Simulation summary

According to DFT-PBEsol, Ga4Pd3PtCa2 (space group #115) has a lattice constant a of 4.090 Å and a lattice constant c of 10.92 Å. According to DFT-HSE06, Pd(Ir) in IrUSi3 (space group #107) (substitution level 1/5) (remark: doubtful: it includes the strain energy of another functional's geometry) has a substitution energy of 1.06 eV. At the mBEEF level, Ge(C) (site 1 of 8) in NbSi3C4 (space group #6) (substitution level 1/16) (remark: doubtful: it includes the strain energy of another functional's geometry) shows a substitution energy of 3.53 eV. At the DFT (LDA) level, Ge substituting for Si in FeSi2 (space group P4/mmm) (1 in 16) shows a density of states within about 0.4 eV of the Fermi level of 0.425 states/eV per atom. At the vdW-DF-cx level, the (110) RuTaLiSi surface (space group #216) (14.8-Å-thick slab) shows a work function of 3.43 eV. According to DFT (LDA), a sheet of SnGeSb4Te8 (space group Pm) (1 layer) (remark: doubtful) has an electron affinity of 5.25 eV. According to DFT-r2SCAN, a (010)-oriented film of Cu2Ag2TeO6 (≈9-Å-thick layer with the outermost Cu substituted by Co, indices in the ordered crystal's lattice basis) has an electron affinity of 4.20 eV. According to vdW-DF-C09, Al3Cu4Ir3 (space group #10) has a calculated band gap of 0.00 eV. At the DFT-r2SCAN level, F(O) (site 3 of 3) in Sc3NO3 (space group #11) (substitution level 1/12) (remark: doubtful) shows a substitution energy of 0.61 eV. At the HSE03 level, the (110) surface of La3NTeSe (space group P21/m) (7.6 Å film) (remark: doubtful: it includes the strain energy of another functional's geometry) shows a surface energy of 0.64 J/m2. At the DFT-HSE06 level, Cr8N (space group P42/mnm) shows a density of states within about 0.4 eV of the Fermi level of 0.560 states/eV per atom. At the DFT-r2SCAN level, the (11-20) ordered Cs1.5Rb0.5KSb surface (space group #156) (12.3-Å-thick slab) shows a calculated band gap of 0.41 eV. At the DFT-r2SCAN level, ordered In0.375Ga0.625P (space group #38) shows a lattice constant a of 3.965 Å, a lattice constant b of 15.87 Å and a lattice constant c of 11.29 Å. At the DFT-r2SCAN level, the (110) PtRh4Ti5 surface (space group #123) (6.1-Å-thick slab) shows a surface energy of 2.05 J/m2. At the DFT-PBEsol level, neutral V(P) in Pt5ScP (space group #123) (28-atom simulation cell) shows a density of states within about 0.4 eV of the Fermi level of 0.484 states/eV per atom. At the DFT-HSE06 level, CdTl2Se2 (space group #55) shows a volume of 33.0 Å³/atom.